First-principles data

compound; case; theory; remark; final-state (screening) part of the Al 2p3/2 shift (relative to the substrate's own line) [eV]
AlN(0001) with 0.75 F per top-layer Al atom; "surface Al atom (bonded to 3 N, and to C of the adsorbate; 1.8 Å below the adsorbate-free surface's top heavy atom) beside reacted ZnEt2 (split into C2H5Zn (on F) and C2H5 (on Al)), coverage 1.00 per nm²"; r²SCAN ΔSCF on r²SCAN+rVV10 geometries; "its lab check passed, but had no case like this; the slab has an unscreened polarization field; other products may be lower"; 0.08